First-principles data

With ωB97X-D3(BJ), we obtain for gaseous SiMe3(SH) (name: trimethyl(sulfanyl)silane) a ZPE correction of 3.301 eV.

Calculations on gaseous CoCp(PH3)⁺ (quartet, cation of: (cyclopentadienyl)(phosphine)cobalt) with ωB97X-D3(BJ) yield a ZPE correction of 3.062 eV.

With ωB97X-D3(BJ), we obtain for gaseous CCl2Br2⁻ (doublet, anion of: dibromodichloromethane) a ZPE correction of 0.189 eV, an ω_min (harmonic) of 60 cm^-1 and a maximum harmonic vibrational wavenumber of 820 cm^-1.

With ωB97X-D3(BJ), we obtain for gaseous SiFI2⁺ (singlet, cation of: fluorodiiodosilyl radical) a ZPE correction of 0.150 eV.

Calculations on gaseous SnMe3Cl⁺ (doublet, cation of: chlorotrimethyltin) with ωB97X-D3(BJ) yield a ZPE correction of 2.929 eV.

With ωB97X-D3(BJ), we obtain for gaseous BaH⁺ (singlet, cation of: barium monohydride) a ZPE correction of 0.086 eV and a harmonic frequency of 1394 cm^-1.

With ωB97X-D3(BJ), we obtain for gaseous BF2(NH3)⁻ (singlet, in loosely held pieces, anion of: amminedifluoroboron) a ZPE correction of 1.141 eV, an ω_min (harmonic) of 49 cm^-1 and a maximum harmonic vibrational wavenumber of 3586 cm^-1.

Calculations on gaseous Rh(hfac)(C2H4)2⁺ (doublet, cation of: bis(ethylene)(hexafluoroacetylacetonato)rhodium) with ωB97X-D3(BJ) yield a ZPE correction of 4.874 eV.

Calculations on gaseous MgHCl⁺ (doublet, cation of: chlorohydridomagnesium) with ωB97X-D3(BJ) yield a ZPE correction of 0.091 eV.

With ωB97X-D3(BJ), we obtain for gaseous MoCp(CO)3 (name: tricarbonyl(cyclopentadienyl)molybdenum) a ZPE correction of 3.002 eV.

Calculations on gaseous SiCl2(thf) (name: dichloro(tetrahydrofuran)silicon) with ωB97X-D3(BJ) yield a ZPE correction of 3.369 eV.

With ωB97X-D3(BJ), we obtain for gaseous Rh(C5Me5)(CO) (name: carbonyl(pentamethylcyclopentadienyl)rhodium) (remark: a ground state's spin is unsure) a ZPE correction of 6.301 eV.

Calculations on gaseous AlMe(OEt)⁻ (singlet, anion of: ethoxo(methyl)aluminium) with ωB97X-D3(BJ) yield a ZPE correction of 2.830 eV.

With ωB97X-D3(BJ), we obtain for gaseous IrCl(PF3)⁺ (doublet, cation of: chloro(trifluorophosphine)iridium) a ZPE correction of 0.350 eV, an ω_min (harmonic) of 28 cm^-1 and a maximum harmonic vibrational wavenumber of 1041 cm^-1.

With ωB97X-D3(BJ), we obtain for gaseous TaCl4(StBu)⁺ (doublet, cation of: (tert-butanethiolato)tetrachlorotantalum) a ZPE correction of 3.530 eV.

Calculations on gaseous WCl5(OiPr)⁺ (doublet, cation of: pentachloro(isopropoxo)tungsten) with ωB97X-D3(BJ) (remark: the ion is at best metastable) yield a ZPE correction of 2.889 eV.

Calculations on gaseous SOF4⁻ (doublet, anion of: thionyl tetrafluoride) with ωB97X-D3(BJ) yield a ZPE correction of 0.365 eV, an ω_min (harmonic) of 188 cm^-1 and a maximum harmonic vibrational wavenumber of 1286 cm^-1.

Calculations on gaseous XeF3⁻ (singlet, anion of: xenon trifluoride) with ωB97X-D3(BJ) yield a ZPE correction of 0.106 eV.

Calculations on gaseous Rh(C5Me5)(CO)2⁺ (doublet, cation of: dicarbonyl(pentamethylcyclopentadienyl)rhodium) with ωB97X-D3(BJ) yield a ZPE correction of 6.550 eV.

With ωB97X-D3(BJ), we obtain for gaseous ZrF2(OH)2⁻ (doublet, anion of: difluorodihydroxozirconium) (remark: the ion is at best metastable) a ZPE correction of 0.755 eV, an ω_min (harmonic) of 81 cm^-1 and a maximum harmonic vibrational wavenumber of 4007 cm^-1.

With ωB97X-D3(BJ), we obtain for gaseous GaCl3(PMe3)⁺ (doublet, cation of: trichloro(trimethylphosphine)gallium) a ZPE correction of 3.215 eV.

With ωB97X-D3(BJ), we obtain for gaseous Co(SiH3)(CO)4⁺ (doublet, cation of: tetracarbonyl(silyl)cobalt) a ZPE correction of 1.599 eV.

With ωB97X-D3(BJ), we obtain for gaseous NiHCl (name: chlorohydridonickel) a ZPE correction of 0.165 eV.

Calculations on gaseous AlCl2(NEt2)⁺ (doublet, cation of: dichloro(diethylamido)aluminium) with ωB97X-D3(BJ) yield a ZPE correction of 3.847 eV.